First-principles data

r2SCAN meta-GGA gives YIr4In [F-43m] a 5p orbital population per In atom (occupied states) of 2.0 and a DOS-weighted average of E − EF over occupied In 5p states of -4.15 eV. r2SCAN+rVV10 gives Ba8P5At [No. 82] a 5p orbital population per Ba atom (occupied states) of 6.0, a centroid of the occupied Ba 5p PDOS (E_VBM = 0) of -13.07 eV, a 3p orbital population per P atom (occupied states) of 5.0, a centroid of the occupied P 3p PDOS (E_VBM = 0) of -0.75 eV, a 6p orbital population per At atom (occupied states) of 5.7 and a centroid of the occupied At 6p PDOS (E_VBM = 0) of -3.99 eV. r2SCAN+U gives CrFeMgO4 [No. 74] a 3d orbital population per Fe atom (occupied states) of 5.6, a centroid of the occupied Fe 3d PDOS (E_VBM = 0) of -6.36 eV, a 3d orbital population per Cr atom (occupied states) of 4.1, a centroid of the occupied Cr 3d PDOS (E_VBM = 0) of -2.38 eV, a 2p orbital population per O atom (occupied states) of 5.2 and a centroid of the occupied O 2p PDOS (E_VBM = 0) of -3.61 eV. r2SCAN+rVV10 gives La3TlS6 [No. 36] a 6s orbital population per Tl atom (occupied states) of 1.2, a centroid of the occupied Tl 6s PDOS (E_VBM = 0) of -6.32 eV, a 6p orbital population per Tl atom (occupied states) of 1.5, a 5d orbital population per La atom (occupied states) of 1.7, a 4f orbital population per La atom (occupied states) of 0.2 and a centroid of the occupied La 4f PDOS (E_VBM = 0) of -1.01 eV. r2SCAN meta-GGA gives RuYLa2Ca [No. 123] a 5d orbital population per La atom (occupied states) of 2.3, a DOS-weighted average of E − EF over occupied La 5d states of -1.61 eV, a 4f orbital population per La atom (occupied states) of 0.2, a DOS-weighted average of E − EF over occupied La 4f states of -1.55 eV, a 4d orbital population per Y atom (occupied states) of 1.8 and a DOS-weighted average of E − EF over occupied Y 4d states of -1.47 eV. r2SCAN meta-GGA gives Pa2CeCaO8 [No. 119] a 5d orbital population per Ce atom (occupied states) of 1.3, a centroid of the occupied Ce 5d PDOS (E_VBM = 0) of -2.83 eV, a 4f orbital population per Ce atom (occupied states) of 0.9, a centroid of the occupied Ce 4f PDOS (E_VBM = 0) of -1.21 eV, a 6d orbital population per Pa atom (occupied states) of 1.5 and a centroid of the occupied Pa 6d PDOS (E_VBM = 0) of -3.19 eV. r2SCAN meta-GGA predicts that La2Au3Al4Si [P-4m2] has a 3p orbital population per Al atom (occupied states) of 2.2, a DOS-weighted average of E − EF over occupied Al 3p states of -3.25 eV, a 3p orbital population per Si atom (occupied states) of 2.9 and a DOS-weighted average of E − EF over occupied Si 3p states of -3.55 eV. r2SCAN meta-GGA predicts that PtPdBaGe2 [No. 119] has a 4s orbital population per Ge atom (occupied states) of 1.6, a DOS-weighted average of E − EF over occupied Ge 4s states of -8.73 eV, a 4p orbital population per Ge atom (occupied states) of 3.0 and a DOS-weighted average of E − EF over occupied Ge 4p states of -3.22 eV. r2SCAN meta-GGA gives Ba3P4O13 (barium tetraphosphate) [No. 2] a 5p orbital population per Ba atom (occupied states) of 5.9, a centroid of the occupied Ba 5p PDOS (E_VBM = 0) of -9.96 eV, a 3p orbital population per P atom (occupied states) of 1.1, a centroid of the occupied P 3p PDOS (E_VBM = 0) of -5.26 eV, a 2p orbital population per O atom (occupied states) of 5.1 and a centroid of the occupied O 2p PDOS (E_VBM = 0) of -2.61 eV. r2SCAN+rVV10 predicts that HfAgRbSeS2 [No. 11] has a 4p orbital population per Rb atom (occupied states) of 6.0, a centroid of the occupied Rb 4p PDOS (E_VBM = 0) of -10.87 eV, a 4d orbital population per Ag atom (occupied states) of 9.8, a centroid of the occupied Ag 4d PDOS (E_VBM = 0) of -4.01 eV, a 5d orbital population per Hf atom (occupied states) of 2.6 and a 4p orbital population per Se atom (occupied states) of 4.7. r2SCAN meta-GGA gives Ag4LaSr3 [No. 123] a 5d orbital population per La atom (occupied states) of 2.5, a DOS-weighted average of E − EF over occupied La 5d states of -1.75 eV, a 4f orbital population per La atom (occupied states) of 0.1, a DOS-weighted average of E − EF over occupied La 4f states of -1.73 eV, a 4d orbital population per Ag atom (occupied states) of 9.9 and a DOS-weighted average of E − EF over occupied Ag 4d states of -4.98 eV. r2SCAN meta-GGA predicts that PdNi3Fe [No. 2] has a 3d orbital population per Fe atom (occupied states) of 6.6, a DOS-weighted average of E − EF over occupied Fe 3d states of -3.59 eV, a 3d orbital population per Ni atom (occupied states) of 8.8, a DOS-weighted average of E − EF over occupied Ni 3d states of -2.19 eV, a 4d orbital population per Pd atom (occupied states) of 9.3 and a DOS-weighted average of E − EF over occupied Pd 4d states of -3.65 eV. r2SCAN+rVV10 gives C14H12N2O6 [No. 14] a 2p orbital population per C atom (occupied states) of 2.8, a centroid of the occupied C 2p PDOS (E_VBM = 0) of -4.80 eV, a 1s orbital population per H atom (occupied states) of 0.7, a centroid of the occupied H 1s PDOS (E_VBM = 0) of -5.57 eV, a 2p orbital population per O atom (occupied states) of 4.3 and a centroid of the occupied O 2p PDOS (E_VBM = 0) of -3.64 eV. r2SCAN meta-GGA gives Chevrel-phase MnMo6Se8 [R-3] a 3d orbital population per Mn atom (occupied states) of 5.3, a DOS-weighted average of E − EF over occupied Mn 3d states of -4.01 eV, a 4d orbital population per Mo atom (occupied states) of 5.2, a DOS-weighted average of E − EF over occupied Mo 4d states of -2.44 eV, a 4p orbital population per Se atom (occupied states) of 4.5 and a DOS-weighted average of E − EF over occupied Se 4p states of -3.42 eV. r2SCAN meta-GGA gives Li3Si9B36C [No. 160] a 3p orbital population per Si atom (occupied states) of 2.6, a DOS-weighted average of E − EF over occupied Si 3p states of -2.71 eV, a 2p orbital population per B atom (occupied states) of 2.4, a 2p orbital population per C atom (occupied states) of 3.5 and a DOS-weighted average of E − EF over occupied C 2p states of -3.57 eV. r2SCAN+U predicts that PdCoLa2O6 [No. 14] has a 5d orbital population per La atom (occupied states) of 1.1, a centroid of the occupied La 5d PDOS (E_VBM = 0) of -3.28 eV, a 4f orbital population per La atom (occupied states) of 0.2, a centroid of the occupied La 4f PDOS (E_VBM = 0) of -2.31 eV, a 3d orbital population per Co atom (occupied states) of 7.1 and a centroid of the occupied Co 3d PDOS (E_VBM = 0) of -2.92 eV. r2SCAN meta-GGA predicts that Rh2GaO6 [No. 136] has a 4s orbital population per Ga atom (occupied states) of 0.5, a DOS-weighted average of E − EF over occupied Ga 4s states of -6.63 eV, a 4p orbital population per Ga atom (occupied states) of 0.7, a DOS-weighted average of E − EF over occupied Ga 4p states of -4.98 eV, a 4d orbital population per Rh atom (occupied states) of 6.8 and a DOS-weighted average of E − EF over occupied Rh 4d states of -3.56 eV. r2SCAN+rVV10 gives C18H12O14Yb2 [No. 2] a 2p orbital population per C atom (occupied states) of 2.5, a centroid of the occupied C 2p PDOS (E_VBM = 0) of -4.62 eV, a 2p orbital population per O atom (occupied states) of 4.7 and a centroid of the occupied O 2p PDOS (E_VBM = 0) of -3.35 eV. r2SCAN meta-GGA gives RuYSi2 [No. 62] a 4d orbital population per Y atom (occupied states) of 2.2, a DOS-weighted average of E − EF over occupied Y 4d states of -2.54 eV, a 4d orbital population per Ru atom (occupied states) of 7.5, a DOS-weighted average of E − EF over occupied Ru 4d states of -2.83 eV, a 3p orbital population per Si atom (occupied states) of 2.8 and a DOS-weighted average of E − EF over occupied Si 3p states of -3.68 eV. r2SCAN meta-GGA gives AlNi2Sc [No. 194] a 3d orbital population per Sc atom (occupied states) of 2.0, a DOS-weighted average of E − EF over occupied Sc 3d states of -2.32 eV, a 3d orbital population per Ni atom (occupied states) of 8.9, a DOS-weighted average of E − EF over occupied Ni 3d states of -1.99 eV, a 3p orbital population per Al atom (occupied states) of 2.6 and a DOS-weighted average of E − EF over occupied Al 3p states of -2.93 eV. r2SCAN meta-GGA gives GaSb4F13 [No. 82] a 4s orbital population per Ga atom (occupied states) of 1.9, a centroid of the occupied Ga 4s PDOS (E_VBM = 0) of -0.87 eV, a 4p orbital population per Ga atom (occupied states) of 0.4, a centroid of the occupied Ga 4p PDOS (E_VBM = 0) of -3.55 eV, a 5s orbital population per Sb atom (occupied states) of 1.7 and a centroid of the occupied Sb 5s PDOS (E_VBM = 0) of -4.97 eV. r2SCAN+rVV10 predicts that TaCrTe4 [No. 12] has a 5p orbital population per Te atom (occupied states) of 4.3 and a DOS-weighted average of E − EF over occupied Te 5p states of -3.02 eV. r2SCAN meta-GGA predicts that Sr6Zn5Al [Cmmm] has a 3d orbital population per Zn atom (occupied states) of 10, a DOS-weighted average of E − EF over occupied Zn 3d states of -7.20 eV, a 3p orbital population per Al atom (occupied states) of 3.3 and a DOS-weighted average of E − EF over occupied Al 3p states of -0.96 eV. r2SCAN+U gives Al8CoZn3O16 [No. 115] a 3d orbital population per Zn atom (occupied states) of 9.9, a centroid of the occupied Zn 3d PDOS (E_VBM = 0) of -4.43 eV, a 3d orbital population per Co atom (occupied states) of 7.2, a centroid of the occupied Co 3d PDOS (E_VBM = 0) of -2.08 eV, a 3p orbital population per Al atom (occupied states) of 0.7 and a centroid of the occupied Al 3p PDOS (E_VBM = 0) of -4.42 eV. r2SCAN meta-GGA predicts that Cu4Y5La [No. 123] has a 5d orbital population per La atom (occupied states) of 2.5, a DOS-weighted average of E − EF over occupied La 5d states of -0.89 eV, a 4f orbital population per La atom (occupied states) of 0.1, a DOS-weighted average of E − EF over occupied La 4f states of -0.50 eV, a 4d orbital population per Y atom (occupied states) of 2.2 and a DOS-weighted average of E − EF over occupied Y 4d states of -1.78 eV. r2SCAN meta-GGA gives GaTaPt2 [No. 123] a 4p orbital population per Ga atom (occupied states) of 2.3 and a DOS-weighted average of E − EF over occupied Ga 4p states of -5.40 eV. r2SCAN meta-GGA gives RhPt12In3 [P4/mmm] a 5p orbital population per In atom (occupied states) of 2.1 and a DOS-weighted average of E − EF over occupied In 5p states of -4.83 eV. r2SCAN meta-GGA gives Pt2Ru3Y8 [No. 65] a 4d orbital population per Y atom (occupied states) of 2.0, a DOS-weighted average of E − EF over occupied Y 4d states of -1.95 eV, a 4d orbital population per Ru atom (occupied states) of 7.5, a DOS-weighted average of E − EF over occupied Ru 4d states of -1.79 eV, a 5d orbital population per Pt atom (occupied states) of 9.0 and a DOS-weighted average of E − EF over occupied Pt 5d states of -3.73 eV. r2SCAN+U predicts that Fe2AcYO6 [No. 8] has a 5f orbital population per Ac atom (occupied states) of 0.5, a centroid of the occupied Ac 5f PDOS (E_VBM = 0) of -2.78 eV, a 2p orbital population per O atom (occupied states) of 5.0 and a centroid of the occupied O 2p PDOS (E_VBM = 0) of -2.59 eV. r2SCAN meta-GGA predicts that Pt4Mg3B3 [No. 220] has a 5d orbital population per Pt atom (occupied states) of 9.0, a DOS-weighted average of E − EF over occupied Pt 5d states of -4.41 eV, a 2p orbital population per B atom (occupied states) of 2.9 and a DOS-weighted average of E − EF over occupied B 2p states of -4.72 eV. r2SCAN+U gives Np2CdMgO8 [No. 65] a 4d orbital population per Cd atom (occupied states) of 9.9, a centroid of the occupied Cd 4d PDOS (E_VBM = 0) of -6.39 eV, a 6d orbital population per Np atom (occupied states) of 1.6, a centroid of the occupied Np 6d PDOS (E_VBM = 0) of -3.41 eV, a 5f orbital population per Np atom (occupied states) of 3.6 and a centroid of the occupied Np 5f PDOS (E_VBM = 0) of -1.54 eV. r2SCAN meta-GGA predicts that IrRuTiHf [No. 216] has a 5d orbital population per Ir atom (occupied states) of 7.9 and a DOS-weighted average of E − EF over occupied Ir 5d states of -4.10 eV.